Computed values

Measurements on PbS (Fm-3m) find a formation enthalpy of -100.4 kJ/mol (298 K). Calculations on PbS (space group Cmcm) with r2SCAN yield a formation energy of -0.64 eV per atom.

Calculations on Cs<sub>2</sub>Hg<sub>3</sub>Te<sub>4</sub> (space group Ibam) with an optimally tuned hybrid (PBE-based) yield a tuned fraction of short-range exact exchange of 28.1 % and a second central moment of the Wannier function used in the tuning procedure of 5.82 Å².

Calculations on montroydite (HgO) (space group Pnma) with r2SCAN+rVV10 yield a rigidity modulus of 16 GPa and a Young's modulus of 43 GPa.

With r2SCAN, we obtain for TlTbTe4 (space group P4/nbm) (remark: the crystal is unstable) an energy released on O<sub>2</sub> uptake of 7.64 eV per molecule.

Calculations on Na<sub>4</sub>Ni<sub>3</sub>TeO<sub>8</sub> (space group R-3m) with r2SCAN yield a mass per unit volume of 5.07 g cm⁻³ and a cohesive energy E<sub>c</sub> of 4.17 eV per atom.

Calculations on Cs<sub>2</sub>HgAuF<sub>6</sub> (space group I4/mmm) with r2SCAN yield a volume per atom of 19.9 A^3/atom.

Experiment gives Ga2O3 (R-3c) a smallest direct gap of 5.3 eV (α (corundum)). Calculations on alpha-Ga<sub>2</sub>O<sub>3</sub> (space group R-3c) with PBE yield a calculated direct gap E<sub>g</sub>^dir of 2.63 eV.

With r2SCAN+U, we obtain for CsZnNiF<sub>6</sub> (space group Imma) a volume per atom of 14.8 A^3/atom.